Simulation summary

freestanding (001)-oriented film of GeO2 in the α-PbO2 structure (Pbcn, 6 cation layers thick), orientation referred to a 4.3 Å × 5.3 Å × 4.8 Å cell, 2×1 periodic cell, after adsorption of 2 HF per 46 Å² on each face; r2SCAN+rVV10 (remark: not checked against measurements); surface stress σs parallel to the 8.61 Å side of the cell (+ tensile, − compressive) 1.12 N/m; in-plane surface stress normal to the 8.61 Å lattice vector (positive = tensile) 2.24 N/m; absolute off-diagonal component of the surface stress tensor, with one axis along the 8.61 Å cell edge 0.00 N/m